First-principles data

RbZn3F9 [P6/mmm] by r²SCAN => density of electronic states at ε_F 0.36 per eV per atom
Hg2Se3Zn [Cc] by r²SCAN+rVV10 => density of electronic states at ε_F 0.002 per eV per atom